DFT results

Crystal & Space group & System & Method & Remark & Result \\
\hline
HfTa$_2$Si$_6$ & C222, #21 & - & r²SCAN+rVV10 & - & density of states within about 0.2 eV of the Fermi level 0.198 states/eV per atom \\
Cd5ZnS6 & P3m1 & -1% biaxial strain in the (0001) plane & DFT-PBEsol & without LO-TO splitting & highest zone-center phonon frequency 325 cm⁻¹ \\
MgCuO₂ & No. 38 & - & DFT-PBE & - & density 4.450 g/cm³; mean distance to the nearest neighbour 2.006 Å; lattice constant a 4.121 Å; lattice constant b 3.695 Å; lattice constant c 5.873 Å; mean distance from the Cu site to its 4 nearest neighbours 2.013 Å \\
LaVO3 & Pnma & - & r²SCAN+rVV10 & - & net magnetic moment 0.40 μB per atom \\